* corundum (Al2O3), P at the Al position, C3 geometry, q = 0: PBEsol at r2SCAN's lattice P–O separation averaged over 3 neighbours of the defect's phosphorus atom (80-site supercell, single-k-point sampling) 1.807 angstrom
* α-quartz SiO2 (space group P3_221), S at the O position neighboring P at the Si position, C1 geometry, q = +1: RPBE at r2SCAN's lattice interatomic distance d_P–O from the defect P, averaged over 3 adjacent O atoms 1.560 angstrom